| Compound | Symmetry | Case | Functional | Remark | Result |
|---|---|---|---|---|---|
| SiOCN (amorphous, 11 at% H, model formula Si₄₀O₄₀N₁₈C₁₀H₁₄) | - | reaction Si-O + NH3 → Si-NH2 + H-O of one molecule with one Si-O bond, at one 1.68 Å bond picked for a low transition state, with the attacked Si bonded to 2 O, 1 N and 1 C, and the leaving O to 2 Si at an angle of 153° to the bond | PBE0-D3(BJ) on r²SCAN+rVV10 geometries | the same calculation in r2SCAN+rVV10 missed its lab check on reaction energies; the glass is a bond-switching model | reaction energy (from the free gas and the empty glass, negative if favourable) -0.44 eV |
| zinc-blende BP | - | point defect Wᵢ | r²SCAN with HSE06 band edges | a lower state may be missing; spin-orbit coupling matters here, and is left out; less sure for a partly filled d or f shell | transition level above valence band (+2/+1) 0.35 eV; transition level below conduction band (+2/+1) 1.61 eV; transition level above valence band (+1/0) 0.80 eV; transition level below conduction band (+1/0) 1.16 eV |
| isolated Si⁰–Au⁰ atom pair | - | pair energy minus the sum of the isolated-atom energies, lowest state found | scalar-relativistic ωB97M-V | not checked against measurements | interaction energy (0.6 Å apart) 884.6 eV; interaction energy (0.7 Å apart) 526.1 eV; interaction energy (0.8 Å apart) 325.9 eV; interaction energy (0.9 Å apart) 203.7 eV; interaction energy (1 Å apart) 126.4 eV; interaction energy (1.1 Å apart) 78.81 eV |
| O-precovered Ru(0001) (0.25 ML, hcp hollows, 2×2 overlayer) | - | reaction MoO2Cl2 → MoO2Cl* + Cl* (dissociative adsorption), 1.01 nm² supercell | transition-state theory on r²SCAN+rVV10 | this method missed its lab check on barriers; a barrierless path may exist; the path was followed in a higher electronic state | log10 of the rate constant of crossing the barrier in s⁻¹ (from the adsorbed state, 100 °C) 7.8; log10 of the rate constant of crossing the barrier in s⁻¹ (from the adsorbed state, 200 °C) 8.9; log10 of the rate constant of crossing the barrier in s⁻¹ (from the adsorbed state, 300 °C) 9.6; log10 of the rate constant of crossing the barrier in s⁻¹ (from the adsorbed state, 400 °C) 10.1 |
| AlH₃Cl* + IrCl₂* → AlH₂Cl* + IrHCl₂* on Ir(111) | - | - | harmonic transition-state theory on r²SCAN+rVV10//rev-vdW-DF2 | the same calculation in rev-vdW-DF2 missed its lab check on barriers; a bond is so stretched that an adsorbate may be little more than its pieces; the barrier may be far too high, as the path may not begin at the reactant's lowest pose; only an estimate, as no saddle converged | log10 of the forward rate constant in s⁻¹ (200 °C, per site at unit coverages) 7.3; log10 of the forward rate constant in s⁻¹ (300 °C, per site at unit coverages) 8.2; log10 of the forward rate constant in s⁻¹ (400 °C, per site at unit coverages) 8.8; log10 of the backward rate constant in s⁻¹ (300 °C, per site at unit coverages) 8.1 |
| the reaction Al(CH3CH(CH2)CH3)(Cp)* → Al(CH3CH(CH2)CH3)* + (Cp)* on Al/Ni-terminated NiAl(110) | - | - | rev-vdW-DF2 | the saddle is mainly another motion than the bond's breaking | Al-C distance in the transition state (breaking bond) 3.02 Å; magnitude of the transition state's imaginary frequency (rigid slab) 63 cm-1; net Bader charge on the adsorbate in the transition state 0.15 e; zero-point correction to the forward barrier -0.02 eV |
| isolated slab with 5 metal-atom layers built from bulk ferroelectric Pca21 Hf₀.₅Zr₀.₅O₂ in the (111) orientation | - | 1 HF adsorbed for every 45 Å² of each face, alternately stacked Hf and Zr planes, polar direction parallel to c | r²SCAN+rVV10 | not checked against measurements | mean bond length of O bound to 4 cations (at the polarization's positive face) 2.17 Å; mean Bader charge of O bound to 4 cations (at the polarization's positive face) -1.35 e; mean bond length of OH bound to 2 cations (at the polarization's positive face) 2.19 Å; mean Bader charge of OH bound to 2 cations (at the polarization's positive face) -0.69 e |
| CHC* dissociation to C2* + H* on the NiSi(111) surface exposing both Ni and Si | - | - | RPBE//rev-vdW-DF2 | not checked against measurements | reaction energy (each species adsorbed separately) 0.04 eV |
| amorphous In-Ga-Zn oxide (In:Ga:Zn = 3:1:2) | - | O atom (bonded to 2 In and 1 Ga; 2.73 Å from the defect) at interstitial H (charge -1; as H on metal; nearest metals Zn at 1.7 Å, Ga at 1.8 Å, In at 2.6 Å, Ga at 3.2 Å and Zn at 3.2 Å) | HSE06 on r²SCAN geometries | such values missed their lab check; a learned potential made the glass; usually not the lowest form at this charge | quadrupole coupling C_Q of ¹⁷O 3.50 MHz |
| Hf(OMe)4 adsorbed on α-cristobalite SiO2(101) with 2.4 OSiMe3 and 2.4 OH per nm² | - | molecularly adsorbed at 0.61 per nm² | r²SCAN+rVV10 | one of several forms of this termination | shortest hydrogen bond (O-H···O, from the surface's H to the acceptor) 1.81 Å; largest change in Hf-O bond length on adsorption 0.054 Å; largest change in C-O bond length on adsorption 0.021 Å |
| the gas-phase reaction SbEt3 + H2O → SbEt2(OH) + C2H6 | - | - | ωB97M-V//PBE0-D3(BJ) | not checked against measurements; the barrier from the reactants' complex may be much higher | activation enthalpy at 298 K (one step, from separated reactants) 184.2 kJ/mol; Gibbs energy of activation at 298 K and 1 bar (one step, from separated reactants) 227 kJ/mol; Gibbs energy of activation at 500 K and 1 bar (one step, from separated reactants) 257 kJ/mol; Gibbs energy of activation at 700 K and 1 bar (one step, from separated reactants) 286 kJ/mol |
| amorphous phase of In-Ga-Zn-O with 10:1:1 cation stoichiometry | - | In atom (bonded to 6 O at 2.13 to 2.29 Å), pristine structure from quench run 1 | r²SCAN with semicore states | such values missed their lab check, which had only other elements; a learned potential made the glass | quadrupole coupling C_Q of ¹¹⁵In -237 MHz |
| hexagonal GaN | - | V_Ga-Al_Ga associate, q = -2, S = 1/2, approximately C1 symmetry | PBEsol on HSE06 geometries | - | net spin on all the Al atoms 0.00 electrons; net spin on all the Ga atoms 0.01 electrons; net spin on all the N atoms 0.99 electrons |
| the gas-phase dissociative electron attachment e⁻ + SF3Br → SF2Br⁻ + F | - | - | PBE0-D3(BJ)//ωB97X-D3(BJ) | not checked against measurements | thermochemical threshold energy at 0 K 0.16 eV |
| W(NtBu)2(NMe2)2 adsorbed on bare Si(100), with buckled dimers (p(2×2)) | - | molecularly adsorbed at 0.42 per nm² | r²SCAN+rVV10 | this method missed its lab check; the gap nearly closes, so it's sensitive to the cell and method | adsorption energy (negative if bound) -4.51 eV |
| amorphous phase of In-Ga-Zn-O with 5:1:3 cation stoichiometry | - | O atom (bonded to 3 In and 1 Zn; 3.78 Å from the defect) at interstitial H (charge -1; as H on metal; nearest metals In at 1.8 Å, In at 2.1 Å, Zn at 2.3 Å, In at 3.2 Å and In at 3.3 Å) | HSE06 on r²SCAN geometries | such values missed their lab check; a learned potential made the glass; usually not the lowest form at this charge; includes a lasting rearrangement of the glass | quadrupole coupling C_Q of ¹⁷O 1.74 MHz |
| organosilicate glass (SiCOH) with one methyl group to each Si (modelled as Si22C22O33H66) | - | reaction Si-O + HBr → Si-Br + H-O of one molecule with one Si-O bond, at one 1.65 Å bond picked for a low product, with the attacked Si bonded to 3 O and 1 C, and the leaving O to 2 Si at an angle of 128° to the bond | transition-state theory on r²SCAN+rVV10 | not checked against measurements; the glass is a bond-switching model; rough, as the saddle's unstable mode wasn't resolved; no tunnelling or back reaction | log10 of the prefactor in s⁻¹ (including the zero-point term, 25 °C) 10.6; log10 of the rate constant in s⁻¹ (once the molecule is beside the bond, 400 °C) 1.8; log10 of the rate per bond in s⁻¹ (in equilibrium with the gas at 1 bar, 400 °C) -4.1; log10 of the prefactor in s⁻¹ (including the zero-point term, 400 °C) 11.2; log10 of the rate constant in s⁻¹ (once the molecule is beside the bond, 900 °C) 6.0; log10 of the rate per bond in s⁻¹ (in equilibrium with the gas at 1 bar, 900 °C) -0.1 |
| gas-phase dissociation TaF4(OtBu)⁺ (rearranged) → TaF4 + OtBu⁺ (rearranged) | - | - | ωB97M-V//ωB97X-D3(BJ) | not checked against measurements | dissociation energy at 0 K 1.03 eV |
| Al(CH3)2 adsorbed on Mo(111) | - | - | optB88-vdW//rev-vdW-DF2 | the same calculation in rev-vdW-DF2 missed its lab check | formation energy (against Al(s), CH4(g) and H2(g)) -1.09 eV |
| MoO2Cl2 | Cc | - | rev-vdW-DF2 | not checked against measurements; has imaginary modes | harmonic free energy of formation at 200 °C (from solid Mo and O2 gas at 1 bar and Cl2 gas at 1 bar) -1.267 eV/atom; harmonic free energy of formation at 300 °C (from solid Mo and O2 gas at 1 bar and Cl2 gas at 1 bar) -1.202 eV/atom; harmonic free energy of formation at 400 °C (from solid Mo and O2 gas at 1 bar and Cl2 gas at 1 bar) -1.139 eV/atom |
| Mn-doped monoclinic HfO₂ (P21/c) with Mn on 9.38% of cation sites and charge-compensating vacancies on 4.69% of O sites | - | fully relaxed, single Hf₂₉Mn₃O₆₁ SQS | r²SCAN+rVV10 | not checked against measurements | Hill bulk modulus 204 GPa; Hill shear modulus 90 GPa |
| gas-phase reaction In(iPr-amd) + H2O → In(OH) + HiPr-amd | - | iPr-amd: N,N'-diisopropylacetamidinato | ωB97M-V//PBE0-D3(BJ) | not checked against measurements; the saddle lies below the separated products; the reactants first form a complex; the barrier from the reactants' complex may be much higher | activation enthalpy at 298 K (one step, from separated reactants) -21.2 kJ/mol; Gibbs energy of activation at 298 K and 1 bar (one step, from separated reactants) 30 kJ/mol; Gibbs energy of activation at 500 K and 1 bar (one step, from separated reactants) 64 kJ/mol; Gibbs energy of activation at 700 K and 1 bar (one step, from separated reactants) 97 kJ/mol |
| SiH(CH3)3 adsorbed on Co(0001) | - | - | detailed balance with unit sticking on r²SCAN+rVV10//rev-vdW-DF2 | the same calculation in rev-vdW-DF2 missed its lab check on binding energies; some starts fell apart, so it may be short-lived | log10 of the desorption rate constant in s⁻¹ (200 °C) 10.5; log10 of the desorption rate constant in s⁻¹ (300 °C) 11.2; log10 of the desorption rate constant in s⁻¹ (400 °C) 11.7 |
| a-InGaZnO₄ model prepared by cooling at 3 K/ps | - | O atom (neighbours Ga at 1.83 Å (which has 4 O), Ga at 1.87 Å (5 O), In at 2.22 Å (5 O); 3.32 Å from the defect) at an O vacancy (charge 0; the missing O was bonded to 2 In and 1 Zn; nearest metals In at 1.8 Å, In at 1.9 Å, Zn at 2.0 Å, Ga at 3.0 Å and Zn at 3.4 Å), broadening width 1 eV, energies corrected to reproduce the experimental peak in ZnO | LAK with a full core hole on r²SCAN geometries | not checked against measurements; a learned potential made the glass | peak cross-section of the O K-edge absorption (1st of 3 peaks) 0.77 Mb; peak cross-section of the O K-edge absorption (2nd of 3 peaks) 0.95 Mb; peak cross-section of the O K-edge absorption (3rd of 3 peaks) 0.47 Mb |